Computed values

[LDA] SnPtS2Se2 (P3m1) (remark: doubtful: it relaxed to a cell whose proportions differ from the given one's by over 8%): volume = 20.6 Å³ per atom
[r2SCAN] MoWNb₂C₄ (Cm): density of states within about 0.2 eV of the Fermi level = 0.500 states/eV per atom
[r2SCAN] Ir₇Mn (Fm-3m) (remark: not the ground state): density of states within about 0.2 eV of the Fermi level = 1.014 states/eV per atom, spin polarisation near the Fermi level = 40.50 %, largest spin moment on one atom = 3.649 μB
[HSE06] cubic double perovskite strontium aluminum tantalate, +2.4% uniaxial strain along [001], other dimensions held: mean distance to the nearest neighbour = 2.100 Å, shortest distance from Al to its first shell of neighbours = 1.911 Å, longest distance from Al to its first shell of neighbours = 1.983 Å